Task: estimate the DFT-PBEsol result for CdPtAgAu5 (Immm).
Answer: longitudinal wave speed cL in a polycrystal 3.496 km s⁻¹, polycrystalline transverse sound velocity 1.383 km s⁻¹ and Debye characteristic temperature from elastic data 181.9 K